First-principles data

r²SCAN run on HfZr3C3N (R3m), +0.8% biaxial strain in the (0001) plane finished: perpendicular strain ε⊥ along the (0001) normal = -0.393 %
GGA-PBE run on PdPtSi (P-62m, no. 189), -1.5% biaxial strain in the (0001) plane finished: perpendicular strain ε⊥ along the (0001) normal = 2.267 %
rev-vdW-DF2 run on Ge3Ga2Te6 (R3m, no. 160), +1% biaxial strain in the (0001) plane finished: perpendicular strain ε⊥ along the (0001) normal = -1.138 %
GGA-PBE run on TiSiC2 (P63mc, no. 186), -1.5% biaxial strain in the (0001) plane finished: perpendicular strain ε⊥ along the (0001) normal = 1.296 %